Simulation summary

Task: estimate the r2SCAN result for OsPt2(0 3 1) (space group Immm, orthorhombic).
Answer: work function Φ 5.7 eV